Calculated properties

Within DD-PBE0, barium zirconium oxide (BaZrO₃) (I4/mcm) (+4.5% [110]/[001] shear strain) is found to have a computed smallest direct gap of 4.866 eV. In experiments on unstrained BaZrO3 (cubic perovskite, Pm-3m), the smallest direct gap is 5.3 eV (Gamma-Gamma).

Within HSE06+D3(BJ), VCdBr₄ (C2/m) (FM configuration) is found to have a computed band gap of 2.64 eV.

HfTa₂Fe₃ (P4/mmm) was studied in PET-OMat-S (machine-learned potential), where its arithmetic mean of the Voigt and Reuss shear moduli equals 66.17 GPa, its Hill-averaged Young's modulus equals 177.8 GPa, its elastic constant C11 equals 291.6 GPa, its elastic constant C12 equals 140.7 GPa, its elastic constant C13 equals 140.0 GPa and its elastic constant C33 equals 279.3 GPa.

LiAgAlInS₄ (I4̄) was studied in PET-OMat-S (machine-learned potential), where its elastic constant C44 equals 26.42 GPa, its VRH Poisson's ratio equals 0.327, its longitudinal sound velocity vl (polycrystalline) equals 4.492 km/s, its polycrystalline transverse sound velocity equals 2.279 km/s and its Debye temperature from elastic constants equals 269.6 K.